First-principles data

Q: What does PBEsol give for YTe2 (P4/nmm)?
A: The density is 6.80 g/cm³ and the states at Fermi level is 0.19 per eV per atom.

Task: estimate the r2SCAN+rVV10 result for K3Cu3As2 (R-3m).
Answer: density 3.99 g/cm³ and cohesive energy 3.04 eV/atom

Task: estimate the r²SCAN result for Heusler Pd2HfAl (Fm-3m).
Answer: density 10.67 g/cm³, energy above competing phases -2 meV/atom, cohesive energy 5.37 eV/atom and states at Fermi level 0.55 per eV per atom

Q: What does r2SCAN+rVV10 give for Rb₂ZrAs₂ (Ibam, no. 72)?
A: The density is 3.77 g/cm³, the energy above competing phases is 8 meV/atom and the cohesive energy is 3.60 eV/atom.